## wurtzite AlN (P63mc), Hf on Al's site next to S on N's site, charge +1, spin 1/2, about Cs symmetry, nucleus: N with 4 Al at 1.96 to 1.98 Å and 1 Hf at 2.40 Å, 2.4 Å from the atom with the most spin
hybrid DFT (HSE06) results
principal ¹⁴N hyperfine value (smallest in size): 0.91 MHz
principal ¹⁴N hyperfine value (middle in size): -2.16 MHz
principal ¹⁴N hyperfine value (largest in size): -2.32 MHz
core-polarization part of the isotropic ¹⁴N hyperfine coupling: -0.39 MHz

## hexagonal boron nitride, O_N-Al_B associate, at the measured lattice, charge 0, spin 1/2, about Cs symmetry, nucleus: N with 2 B at 1.40 to 1.42 Å and 1 Al at 1.78 Å, 3.66 Å from the atom with the most spin, mean of 2 alike
hybrid DFT (HSE06) results
principal ¹⁴N hyperfine value (smallest in size): 2.21 MHz
principal ¹⁴N hyperfine value (middle in size): 2.22 MHz
principal ¹⁴N hyperfine value (largest in size): 3.58 MHz
core-polarization part of the isotropic ¹⁴N hyperfine coupling: -0.23 MHz